* uncovered (0001) face of cobalt, Ti atom (bonded to 4 Cl, and to Co of the surface) of intact adsorbed TiCl4, adsorbed at a surface density of 1.19 × 10¹⁴ per cm²: r2SCAN on r2SCAN+rVV10 geometries atoms-in-molecules (AIM) charge on Ti in the ground state 1.64 e, Q_Bader of Ti (final state, incl. core-hole charge) 1.28 e, ground-state local spin moment of Ti -0.67 μ_B, local spin magnetic moment on Ti in the core-hole state -2.19 μ_B, extra electrons in the adsorbate's Bader volumes with the core hole relative to the ground state (overestimate of charge transfer) 1.27
* bare (0001) face of beta-Si3N4, Ti atom (bonded to 4 N, and to N of the surface) of intact adsorbed Ti(NMe2)4, adsorbed at a surface density of 0.67 × 10¹⁴ per cm²: r2SCAN on r2SCAN+rVV10 geometries (remark: the surface is metastable, as it has a lower form; at best metastable, as a reacted form is lower) atoms-in-molecules (AIM) charge on Ti in the ground state 2.01 e
* an extra Ti atom in amorphous In2O3, charge +4, mean over cells: DFT-r2SCAN (remark: a learned potential made the glass) Bader charge of titanium (Ti) at the beginning of the diffusion hop 2.29 e, total magnetic moment in the initial state of migration 0.0 μ_B, first-neighbor distance of Ti at the starting point of the migration path 1.81 Å, E_strain(IS) of the amorphous host, migration 6.72 eV
* bare Ti(0001), surface Ti atom (bonded to 9 Ti, and to 2 N of the adsorbate; 0.2 Å above the adsorbate-free surface's top heavy atom) beside the adsorbed product of the step N2H4 → NHNH2* + H* (N2H4 dissociates at a bond to H), coverage 0.84 per nm²: r2SCAN on r2SCAN+rVV10 geometries (remark: the product may have lower forms) atoms-in-molecules (AIM) charge on Ti in the ground state 0.31 e, Q_Bader of Ti (final state, incl. core-hole charge) -0.26 e